Simulation summary

Compound	System	Functional	F_restoring on Si₂HCl₃ at t = 9.87 fs [eV/Å]	F_restoring on Si₂HCl₃ at t = 20.24 fs [eV/Å]	F_restoring on Si₂HCl₃ at t = 30.69 fs [eV/Å]	F_restoring on Si₂HCl₃ at t = 41.23 fs [eV/Å]	F_restoring on Si₂HCl₃ at t = 51.91 fs [eV/Å]	F_restoring on Si₂HCl₃ at t = 64.59 fs [eV/Å]
clean Si(100)-p(2×2) buckled-dimer surface after addition of 6.8 HCl per nm²	recoil ejection of Si2HCl3 from the surface, individual trajectory after a 23.22 eV surface-normal kick toward the vacuum on Si₂HCl₃ as a whole, linked to the slab by 2 Si–Si bonds, its Si located 3.16 Å below the uppermost atom, 1.18 nm² cell at 0 K	r²SCAN molecular dynamics	2.89	3.59	3.46	2.45	1.49	0.65